When Sr2AsBr (I41/amd) is calculated with HSE06, the second-order elastic constant C$_{44}$ is 16.31 GPa, the Poisson's ratio from the Hill-averaged bulk and shear moduli is 0.222, the longitudinal wave velocity of the polycrystalline aggregate is 3.650 km s⁻¹, the aggregate shear-wave velocity V$_S$ is 2.181 km s⁻¹ and the θ$_D$ from elastic constants is 224.1 K.

We ran MEAM (force field) on Co$_3$Fe$_4$ (R$\bar{3}$m) and found that its second-order elastic constant C$_{44}$ is 69.84 GPa, its Poisson's ratio from the Hill-averaged bulk and shear moduli is 0.326, its longitudinal wave velocity of the polycrystalline aggregate is 6.220 km s⁻¹, its aggregate shear-wave velocity V$_S$ is 3.160 km s⁻¹ and its θ$_D$ from elastic constants is 465.4 K.

We ran PET-OMat-S (machine-learned potential) on MoNi$_2$ (P6/mmm) and found that its second-order elastic constant C$_{44}$ is 48.34 GPa, its Poisson's ratio from the Hill-averaged bulk and shear moduli is 0.335, its longitudinal wave velocity of the polycrystalline aggregate is 5.965 km s⁻¹, its aggregate shear-wave velocity V$_S$ is 2.971 km s⁻¹ and its θ$_D$ from elastic constants is 430.1 K.

When Hf2Ti5N7 (R-3m) is calculated with PET-MAD-S 1.6 (machine-learned potential), the second-order elastic constant C$_{44}$ is 186.6 GPa and the Poisson's ratio from the Hill-averaged bulk and shear moduli is 0.249.

We ran PET-OMAD-S (machine-learned potential) on As$_2$S$_6$Sr (P$\bar{3}$1m) and found that its second-order elastic constant C$_{44}$ is 18.47 GPa, its highest phonon frequency at q = 0 for the cell used in the calculation is 358.1 1/cm, its Poisson's ratio from the Hill-averaged bulk and shear moduli is 0.346, its longitudinal wave velocity of the polycrystalline aggregate is 4.564 km s⁻¹, its aggregate shear-wave velocity V$_S$ is 2.215 km s⁻¹ and its θ$_D$ from elastic constants is 260.3 K.

When ferroelectric LiO$_3$Ta (R3c) is calculated with LDA, the second-order elastic constant C$_{44}$ is 104.4 GPa, the Poisson's ratio from the Hill-averaged bulk and shear moduli is 0.219, the longitudinal wave velocity of the polycrystalline aggregate is 5.908 km s⁻¹, the aggregate shear-wave velocity V$_S$ is 3.544 km s⁻¹ and the θ$_D$ from elastic constants is 538.5 K. In the lab, it shows a C44 of 94 GPa (single crystal, 298 K, constant field), a Poisson's ratio of 0.207 (trigonal, 298 K, Hill average of measured adiabatic single-crystal elastic constants), a longitudinal speed of sound of 6.19 km/s, a transverse speed of sound of 3.6 km/s and a Debye temperature of 452 K (diffraction, tantalum-rich crystal, X-ray Debye-Waller factor).

When GaNb$_3$Ru$_4$ (R$\bar{3}$m) is calculated with PET-MAD-S 1.6 (machine-learned potential), the second-order elastic constant C$_{44}$ is 62.06 GPa and the Poisson's ratio from the Hill-averaged bulk and shear moduli is 0.345.

When Ru$_5$SiTi$_4$ (P4/mmm) is calculated with PET-OMAD-S (machine-learned potential), the second-order elastic constant C$_{44}$ is 94.11 GPa, the Poisson's ratio from the Hill-averaged bulk and shear moduli is 0.278, the longitudinal wave velocity of the polycrystalline aggregate is 6.516 km s⁻¹, the aggregate shear-wave velocity V$_S$ is 3.616 km s⁻¹ and the θ$_D$ from elastic constants is 501.1 K.

When Co$_9$Ir (P$\bar{6}$m2) is calculated with SevenNet-0 (machine-learned potential), the second-order elastic constant C$_{44}$ is 62.82 GPa and the Poisson's ratio from the Hill-averaged bulk and shear moduli is 0.340.

We ran MACE-MPA-0 (machine-learned potential) on Zr4NiBi2 (I4/mcm) and found that its second-order elastic constant C$_{44}$ is 32.82 GPa, its Poisson's ratio from the Hill-averaged bulk and shear moduli is 0.286, its longitudinal wave velocity of the polycrystalline aggregate is 3.638 km s⁻¹, its aggregate shear-wave velocity V$_S$ is 1.990 km s⁻¹ and its θ$_D$ from elastic constants is 231.6 K.

When BaNiO2 (P3121) is calculated with PBEsol, the second-order elastic constant C$_{44}$ is 40.12 GPa, the highest phonon frequency at q = 0 for the cell used in the calculation is 550.7 1/cm, the maximum local spin moment is 1.379 μB, the Poisson's ratio from the Hill-averaged bulk and shear moduli is 0.353, the longitudinal wave velocity of the polycrystalline aggregate is 4.846 km s⁻¹ and the aggregate shear-wave velocity V$_S$ is 2.309 km s⁻¹.

When Al$_2$CaRh$_2$ (P4/nmm) is calculated with PET-MAD-S 1.6 (machine-learned potential), the second-order elastic constant C$_{44}$ is 30.19 GPa, the Poisson's ratio from the Hill-averaged bulk and shear moduli is 0.344, the longitudinal wave velocity of the polycrystalline aggregate is 5.170 km s⁻¹, the aggregate shear-wave velocity V$_S$ is 2.520 km s⁻¹ and the θ$_D$ from elastic constants is 321.0 K.

We ran MACE-MPA-0 (machine-learned potential) on YZr4Ru5 (P4/mmm) and found that its second-order elastic constant C$_{44}$ is 54.58 GPa, its Poisson's ratio from the Hill-averaged bulk and shear moduli is 0.307, its longitudinal wave velocity of the polycrystalline aggregate is 5.509 km s⁻¹, its aggregate shear-wave velocity V$_S$ is 2.906 km s⁻¹ and its θ$_D$ from elastic constants is 368.5 K.

When MgCu2Zn3O6 (P31m) is calculated with SevenNet-0 (machine-learned potential), the second-order elastic constant C$_{44}$ is 24.71 GPa, the highest phonon frequency at q = 0 for the cell used in the calculation is 484.1 1/cm, the Poisson's ratio from the Hill-averaged bulk and shear moduli is 0.410, the longitudinal wave velocity of the polycrystalline aggregate is 5.657 km s⁻¹, the aggregate shear-wave velocity V$_S$ is 2.211 km s⁻¹ and the θ$_D$ from elastic constants is 323.8 K.

We ran MACE-MPA-0 (machine-learned potential) on C$_8$Si$_5$Ti$_3$ (P3m1) and found that its second-order elastic constant C$_{44}$ is 73.82 GPa and its Poisson's ratio from the Hill-averaged bulk and shear moduli is 0.295.

When Ti2CoGa3 (P63/mmc) is calculated with PET-OMat-S (machine-learned potential), the second-order elastic constant C$_{44}$ is 100.7 GPa, the Poisson's ratio from the Hill-averaged bulk and shear moduli is 0.237, the longitudinal wave velocity of the polycrystalline aggregate is 5.950 km s⁻¹, the aggregate shear-wave velocity V$_S$ is 3.493 km s⁻¹ and the θ$_D$ from elastic constants is 471.4 K.

We ran PET-OMAD-S (machine-learned potential) on AuIn$_3$Ti$_4$ (P4/mmm) and found that its second-order elastic constant C$_{44}$ is 82.43 GPa, its Poisson's ratio from the Hill-averaged bulk and shear moduli is 0.292, its longitudinal wave velocity of the polycrystalline aggregate is 4.508 km s⁻¹, its aggregate shear-wave velocity V$_S$ is 2.443 km s⁻¹ and its θ$_D$ from elastic constants is 310.4 K.

We ran MACE-MPA-0 (machine-learned potential) on MoRuV (P4/nmm) and found that its second-order elastic constant C$_{44}$ is 97.68 GPa, its Poisson's ratio from the Hill-averaged bulk and shear moduli is 0.346, its longitudinal wave velocity of the polycrystalline aggregate is 6.681 km s⁻¹, its aggregate shear-wave velocity V$_S$ is 3.242 km s⁻¹ and its θ$_D$ from elastic constants is 444.4 K.

We ran MACE-MPA-0 (machine-learned potential) on Ru$_3$Ti$_2$Y (P4/mmm) and found that its second-order elastic constant C$_{44}$ is 46.32 GPa, its Poisson's ratio from the Hill-averaged bulk and shear moduli is 0.319, its longitudinal wave velocity of the polycrystalline aggregate is 5.546 km s⁻¹, its aggregate shear-wave velocity V$_S$ is 2.858 km s⁻¹ and its θ$_D$ from elastic constants is 375.4 K.

When RbLiTe (P4/nmm) is calculated with r²SCAN, the second-order elastic constant C$_{44}$ is 8.20 GPa, the Poisson's ratio from the Hill-averaged bulk and shear moduli is 0.259, the longitudinal wave velocity of the polycrystalline aggregate is 3.023 km s⁻¹, the aggregate shear-wave velocity V$_S$ is 1.723 km s⁻¹ and the θ$_D$ from elastic constants is 178.5 K.

We ran vdW-DF3-opt2 on tetragonal SiS2 (I-42d) and found that its second-order elastic constant C$_{44}$ is 39.27 GPa, its Poisson's ratio from the Hill-averaged bulk and shear moduli is 0.225, its longitudinal wave velocity of the polycrystalline aggregate is 5.004 km s⁻¹, its aggregate shear-wave velocity V$_S$ is 2.981 km s⁻¹ and its θ$_D$ from elastic constants is 353.1 K.

When ZrTi6N7 (R-3m) is calculated with MACE-MPA-0 (machine-learned potential), the second-order elastic constant C$_{44}$ is 177.6 GPa and the Poisson's ratio from the Hill-averaged bulk and shear moduli is 0.246.

We ran PET-MAD-S 1.6 (machine-learned potential) on AlF$_6$Ir (R$\bar{3}$) and found that its second-order elastic constant C$_{44}$ is 75.12 GPa, its Poisson's ratio from the Hill-averaged bulk and shear moduli is 0.169, its longitudinal wave velocity of the polycrystalline aggregate is 4.235 km s⁻¹, its aggregate shear-wave velocity V$_S$ is 2.673 km s⁻¹ and its θ$_D$ from elastic constants is 390.6 K.

We ran PET-OMAD-S (machine-learned potential) on AgGeSc (P$\bar{6}$m2) and found that its second-order elastic constant C$_{44}$ is 55.74 GPa, its Poisson's ratio from the Hill-averaged bulk and shear moduli is 0.279, its longitudinal wave velocity of the polycrystalline aggregate is 4.818 km s⁻¹, its aggregate shear-wave velocity V$_S$ is 2.667 km s⁻¹ and its θ$_D$ from elastic constants is 337.1 K.

When Mo$_5$Ta$_4$W (P4/mmm) is calculated with EAM (force field), the second-order elastic constant C$_{44}$ is 105.4 GPa, the Poisson's ratio from the Hill-averaged bulk and shear moduli is 0.319, the longitudinal wave velocity of the polycrystalline aggregate is 5.097 km s⁻¹, the aggregate shear-wave velocity V$_S$ is 2.630 km s⁻¹ and the θ$_D$ from elastic constants is 344.1 K.

We ran PET-OMAD-S (machine-learned potential) on Nb5Al3 (I4/mcm) and found that its second-order elastic constant C$_{44}$ is 48.08 GPa, its Poisson's ratio from the Hill-averaged bulk and shear moduli is 0.289, its longitudinal wave velocity of the polycrystalline aggregate is 5.941 km s⁻¹, its aggregate shear-wave velocity V$_S$ is 3.235 km s⁻¹ and its θ$_D$ from elastic constants is 418.7 K.

When Hf5In3 (P4/mmm) is calculated with MACE-MPA-0 (machine-learned potential), the second-order elastic constant C$_{44}$ is 77.39 GPa, the Poisson's ratio from the Hill-averaged bulk and shear moduli is 0.290, the longitudinal wave velocity of the polycrystalline aggregate is 3.691 km s⁻¹, the aggregate shear-wave velocity V$_S$ is 2.009 km s⁻¹ and the θ$_D$ from elastic constants is 237.4 K.

When BiSiTe$_3$ (P$\bar{3}$1m) is calculated with rev-vdW-DF2, the second-order elastic constant C$_{44}$ is 9.37 GPa and the Poisson's ratio from the Hill-averaged bulk and shear moduli is 0.274.

When Co$_9$Ir$_2$Ru (P$\bar{6}$m2) is calculated with MACE-MPA-0 (machine-learned potential), the second-order elastic constant C$_{44}$ is 88.33 GPa and the Poisson's ratio from the Hill-averaged bulk and shear moduli is 0.288.

We ran r²SCAN on AgGa$_2$LiS$_4$ (I$\bar{4}$) and found that its second-order elastic constant C$_{44}$ is 32.76 GPa, its Poisson's ratio from the Hill-averaged bulk and shear moduli is 0.321, its longitudinal wave velocity of the polycrystalline aggregate is 4.787 km s⁻¹, its aggregate shear-wave velocity V$_S$ is 2.458 km s⁻¹ and its θ$_D$ from elastic constants is 298.2 K.

We ran PET-OMAD-S (machine-learned potential) on Ag$_2$CuInS$_4$ (I$\bar{4}$) and found that its second-order elastic constant C$_{44}$ is 16.56 GPa and its Poisson's ratio from the Hill-averaged bulk and shear moduli is 0.431.

When CoFeMn$_2$ (R3m) is calculated with MACE-MPA-0 (machine-learned potential), the second-order elastic constant C$_{44}$ is 67.17 GPa, the Poisson's ratio from the Hill-averaged bulk and shear moduli is 0.285, the longitudinal wave velocity of the polycrystalline aggregate is 5.461 km s⁻¹, the aggregate shear-wave velocity V$_S$ is 2.996 km s⁻¹ and the θ$_D$ from elastic constants is 449.2 K.